r2SCAN meta-GGA gives CmWN3 (Ama2) an energy offset ΔE to the next same-spin valence band of 0.01 eV. r2SCAN meta-GGA gives W₂AmCsO₈ (No. 15) an energy offset ΔE to the next same-spin valence band of 0.00 eV and an energy spacing ΔE between the α- and β-spin valence-band tops of 1.82 eV.